Simulation summary

Formula  Symmetry  Case  Functional  net spin moment [μB/atom]
Y3FeMg5  P-62m  on the lattice of Y3FeIn5  SOGGA  0.31
Y2FeC  No. 71  alternating spin-up and spin-down (001) planes  DFT-LDA  0.00
CeGa  No. 63  -1% equibiaxial strain in (001)  GGA-PBEsol  0.45
ErZrBi  No. 129  at a pressure of 6 GPa  MGGAC  0.93
U2CoS5  No. 15  -  HISS  0.62
MnRhAs  P-62m  spins parallel  DFT-LDA  1.04
Sr3NiN2O  No. 123  +1.5% equibiaxial strain in (001)  vdW-DF-cx  0.00
MnFeGe  No. 194  at a pressure of 9 GPa  DFT-LDA  0.86